Ag₂MnSnS₄ (I4̄), Sb dopant on a Sn site, 1-in-4 replacement by optPBE-vdW → calculated energy gap between occupied and unoccupied states 0.000 eV